Computed values

Crystal, System, Theory, "Activation energy for lithium migration by the vacancy mechanism along the most favourable path, from a machine-learned interatomic potential [eV]"
antifluorite lithium sulfide, "ion: Li, by: vacancy, directions: 1", a learned potential (on structures that it relaxed and DFT didn't), 0.31